Compound  Space group  System  Functional  E_vac − E_CBM [eV]
orthorhombic SnZrTe4  Imma, orthorhombic  (110) surface plane, 11.2-Å-thick slab  r²SCAN+SOC  5.21
NiRb2S2  -  thin (010)-oriented layer, slab thickness of about 11 Å, indexed in the ordered cell, S atoms nearest the surface replaced with O  SOGGA  2.17
triclinic In2AlSe3  P1, triclinic  2D sheet, 2-layer stack  rev-vdW-DF2  4.52
Ca2ScBiO6  P21/c  (010) surface, 8.6 Å film  HSE06  4.27
cubic SrBaSi  F-43m, cubic  (110) surface plane, 5.5-Å-thick slab  MS-B86bl  1.82
InAl2Sb3  C2  (100) surface, 20.0 Å film  PBEsol  4.09
orthorhombic HgCdTe2  Pnma, orthorhombic  (001) surface plane, 18.0-Å-thick slab  LDA  4.37
tetragonal GaInNa2Se4  I-4, tetragonal  (100) surface plane, 13.4-Å-thick slab  HSEsol  3.89
MgCd2ZnS4  R3m  (11-20) surface, 4.0 Å film  HSE06  3.42
BSe  R-3m  sheet, 2 layers  LDA  3.16
tetragonal ZnSrAsF  P4/nmm, tetragonal  (100) surface plane, 6.1-Å-thick slab  vdW-DF-C09  2.65
trigonal InSiS3  P-31m, trigonal  2D sheet, 3-layer stack  rev-vdW-DF2  5.02
orthorhombic Zn2MgO3  Pmn2_1, orthorhombic  (010) surface plane, 9.6-Å-thick slab  PBEsol  3.72
tetragonal Sn3La4Sr2O2  I4/mmm, tetragonal  (101) surface plane, 9.7-Å-thick slab  HISS+SOC  2.22
monoclinic KCN  Cc, monoclinic  (010) surface plane, 4.4-Å-thick slab  HSE12  0.62
rhombohedral Zn5Se3Te2  R3m, rhombohedral  (11-20) surface plane, 4.1-Å-thick slab  vdW-DF  2.81
orthorhombic CdBeSe2  Pna2_1, orthorhombic  (100) surface plane, 13.5-Å-thick slab  r2SCAN  3.68
orthorhombic FeNaF3  Pnma, orthorhombic  (100) surface plane, 5.7-Å-thick slab  r2SCAN  2.66
trigonal CdPb2Se2Te  P-3m1, trigonal  (11-20) surface plane, 8.6-Å-thick slab  HSE06  3.51
monoclinic SnSrS2  Cm, monoclinic  (010) surface plane, 5.9-Å-thick slab  LDA  2.47
MgSnCoF6  P312  (11-20) surface, 8.0 Å film  PBEsol  4.79
trigonal LuLiSTe  P3m1, trigonal  (11-20) surface plane, 10.2-Å-thick slab  r²SCAN+D3(BJ)+SOC  3.01
monoclinic Ag3RbTe2  C2/m, monoclinic  (110) surface plane, 4.3-Å-thick slab  TM  2.36
trigonal ZnCd2SSe2  P3m1, trigonal  (11-20) surface plane, 10.3-Å-thick slab  HSE06  3.94
MgAg2GeO4  I-4  (100) surface, 7.5 Å film  PBEsol  5.31
monoclinic CrTl2AgCl6  C2/m, monoclinic  (010) surface plane, 13.8-Å-thick slab  HISS  4.60
B1 SrS  -  (001) surface plane, 17.9-Å-thick slab  LDA  2.51
LaH2Cl  R-3m  sheet, 3 layers  TASK  3.16
rhombohedral CdCN2  R-3m, rhombohedral  (11-20) surface plane, 12.3-Å-thick slab  LDA  3.19
tetragonal MgGeN2  I-42d, tetragonal  (110) surface plane, 5.0-Å-thick slab  r2SCAN  3.42
monoclinic ZrTl2Br6  C2/m, monoclinic  (001) surface plane, 12.2-Å-thick slab  LDA  4.23
tetragonal Bi2SnMg  I-42d, tetragonal  (110) surface plane, 9.5-Å-thick slab  PBEsol+D3(BJ)  4.11